First-principles data

Calculations on AuIn5Se8 (F-43m) with DFT-HSE06 yield a calculated E_g^SOC of 0.00 eV.